triclinic C7H3OClF2 (No. 2)
functional: r2SCAN+rVV10
electron effective mass: 6.90 m_e

Sr3MgRe2N6 (P-3m1)
functional: r2SCAN meta-GGA
electron effective mass: 0.92 m_e

GdYCu2O2Te2 (P4mm)
functional: r2SCAN meta-GGA
electron effective mass: 2.00 m_e

monoclinic germanium(II) fluoride (No. 15)
functional: r2SCAN+rVV10
electron effective mass: 1.00 m_e

tetragonal titanium(IV) oxide (No. 139)
functional: r2SCAN meta-GGA
electron effective mass: 0.70 m_e
lab value: TiO2 (anatase, I41/amd): electron mass = 1 m_e (approximate)

YPdTeO6 (P-31c)
functional: r2SCAN meta-GGA
electron effective mass: 8.20 m_e

tetragonal AlCrIrO6 (No. 102)
functional: r2SCAN+U
electron effective mass: 2.90 m_e

monoclinic C12H21NO3S (No. 4)
functional: r2SCAN+rVV10
electron effective mass: 8.40 m_e

trigonal Ca3Al3SbSi2O14 (No. 150)
functional: r2SCAN meta-GGA
electron effective mass: 0.54 m_e

monoclinic C12H24CaCl2N6O7 (No. 5)
functional: r2SCAN+rVV10
electron effective mass: 5.00 m_e

ScVO4 (C2/m)
functional: r2SCAN meta-GGA
electron effective mass: 1.90 m_e

monoclinic ordered TiI1.5Cl1.5 (No. 6)
functional: r2SCAN+U+rVV10
electron effective mass: 8.00 m_e

orthorhombic Tl2CuI3 (No. 58)
functional: r2SCAN+rVV10
electron effective mass: 0.27 m_e

NASICON-type LTP
functional: r2SCAN meta-GGA
electron effective mass: 14.00 m_e

triclinic C7H10I2N2OSe (No. 2)
functional: r2SCAN+rVV10
electron effective mass: 5.50 m_e

C10H10N4O (Cc)
functional: r2SCAN+rVV10
electron effective mass: 35.00 m_e